{"compound": "Ru(0001) with adsorbed CCHCH(C)O", "method": "rev-vdW-DF2", "shortest C-Ru distance (adsorbate C, surface Ru) [angstrom]": 1.95, "shortest O-Ru distance (adsorbate O, surface Ru) [angstrom]": 2.12, "longest C-C bond length in the adsorbate [angstrom]": 1.51, "r_max(C–H), adsorbate-internal bonds [angstrom]": 1.10, "d(C–O) in the adsorbate [angstrom]": 1.47}